B3LYP-D4/C-PCM predicts that the first transition state in the aqueous cleavage of the Si-O bond of Si(OH)3-OH by H2O2 (keeping its O-O bond) (3 further explicit waters, etchant at 1 mol/L, associative path; at this point: Si-O forms and H transfer) has a Si-O bond distance (bond to the leaving group) of 1.686 angstrom, an imaginary frequency magnitude of 385 cm^-1, an internuclear distance of the nascent Si–O bond of 1.955 angstrom and an angle of the bond being formed to the leaving-group bond of 84 degrees.
B3LYP-D4/C-PCM gives the first intermediate in the aqueous cleavage of the Si-O bond of Si(OSiH3)2(OH)-OSiH3 (a cluster model of SiO2) by H2O2 (keeping its O-O bond) (3 further explicit waters, etchant at 1 mol/L, associative path; at this point: adduct) a Si-O bond distance (bond to the leaving group) of 1.722 angstrom.